Computed values

H adsorbed on clean Al(110), coverage 4.4 nm⁻², reaction H(g) → H(surface), surface unit cell of 0.90 nm² | r2SCAN+rVV10 (remark: this method missed its lab check; a rebuilt layer, which a real surface needn't reach) | mean reaction energy (from zero up to this coverage): -2.34 eV
O-substituted β-Si3N4(10-10) (initially bare, 2 N → 3 O per site, 0.8 sites/nm²), reaction 2 N(surface) + 3/2 O2(g) → 3 O(surface) + N2(g), surface unit cell of 1.32 nm² | r2SCAN+rVV10 (remark: not checked against measurements; a rebuilt layer, which a real surface needn't reach) | mean reaction energy (from zero up to this coverage): -12.71 eV